Q: What does PBEsol give for P42/nmc tetragonal Hf0.5Zr0.5O2 containing 9.38% yttrium and 9.38% vanadium on the metal sites (stress-free, Hf13Zr13Y3V3O64 SQS supercell, one configuration) (remark: the same calculation in r2SCAN+rVV10 missed its lab check)?
A: The mean static permittivity (at fixed strain) is 42.2, the lowest principal static permittivity (at fixed strain) is 26.4, the middle principal static permittivity (at fixed strain) is 40.8 and the highest principal static permittivity (at fixed strain) is 59.3.